## Mn6CuAl [P4/mmm]
PBEsol results
remark: doubtful
N(E) within ~0.2 eV of E_F: 1.117 states/eV per atom
DOS spin polarization near E_F: 29.53 %
highest spin magnetic moment among all atomic sites: 1.906 μB

## CoCuAl2 [Fm-3m], keeping the RhCuAl2 lattice
LDA (VWN) results
N(E) within ~0.2 eV of E_F: 0.575 states/eV per atom
Fermi-surface average of v_F: 5.178 10⁵ m/s
highest spin magnetic moment among all atomic sites: 0.000 μB

## LiV3Se6 [P-3m1]
PBE+D3(BJ) results
N(E) within ~0.2 eV of E_F: 0.572 states/eV per atom
DOS spin polarization near E_F: -2.31 %
highest spin magnetic moment among all atomic sites: 0.650 μB

## ZrVS4, sheet
PBE results
N(E) within ~0.2 eV of E_F: 0.526 states/eV per atom
DOS spin polarization near E_F: 94.34 %
highest spin magnetic moment among all atomic sites: 1.025 μB

## NiInSi [I4mm]
revPBE results
N(E) within ~0.2 eV of E_F: 0.533 states/eV per atom
Fermi-surface average of v_F: 7.734 10⁵ m/s

## Be3InPAs2 [P-6m2]
revPBE results
N(E) within ~0.2 eV of E_F: 0.300 states/eV per atom

## Pt2IrNiSi4 [Pm], ε_[001] = +3%, uniaxial
LDA results
N(E) within ~0.2 eV of E_F: 0.267 states/eV per atom

## Pd5AlI2, 2D form, uniaxial strain ε_yy = +0.75%, y in-plane and ⊥ shortest lattice vector
PBE results
N(E) within ~0.2 eV of E_F: 0.352 states/eV per atom

## Y [Fm-3m], P = 6 GPa
AM05+SOC results
N(E) within ~0.2 eV of E_F: 1.269 states/eV per atom

## ScHf3 [P63/mmc], ε_[0001] = +0.8%, uniaxial
PBE results
N(E) within ~0.2 eV of E_F: 0.748 states/eV per atom
strain energy: 0.703 meV per atom
uniaxial stress (tension positive): 1.204 GPa

## ZrMoN2 [P-6m2], +0.5% biaxial strain in the (0001) plane
PBEsol results
N(E) within ~0.2 eV of E_F: 0.425 states/eV per atom
Fermi-surface average of v_F: 4.621 10⁵ m/s
strain energy: 1.071 meV per atom
average of the two in-plane principal stresses (tension taken as positive): 2.665 GPa

## MnTaP2 [P-3m1]
r2SCAN results
N(E) within ~0.2 eV of E_F: 0.497 states/eV per atom
Fermi-surface average of v_F: 4.230 10⁵ m/s
DOS spin polarization near E_F: -25.60 %
highest spin magnetic moment among all atomic sites: 2.733 μB

## Ti3Co3Ge2Si [P-6], +2% biaxial strain in the (0001) plane
r2SCAN results
N(E) within ~0.2 eV of E_F: 0.814 states/eV per atom
strain energy: 8.827 meV per atom
average of the two in-plane principal stresses (tension taken as positive): 5.244 GPa

## CrMnP2 [P-3m1], on the lattice of CrMnAs2
AM05 results
N(E) within ~0.2 eV of E_F: 0.682 states/eV per atom
Fermi-surface average of v_F: 3.379 10⁵ m/s
DOS spin polarization near E_F: 11.44 %
highest spin magnetic moment among all atomic sites: 2.974 μB

## La2Tl [P63/mmc]
r2SCAN results
N(E) within ~0.2 eV of E_F: 1.424 states/eV per atom

## NbMoSe2Te2 [P-6m2], P = 4.5 GPa
PBE+D3(BJ) results
remark: doubtful: the average over energy may be far from the value at the Fermi level itself, and can even change the other way
N(E) within ~0.2 eV of E_F: 0.789 states/eV per atom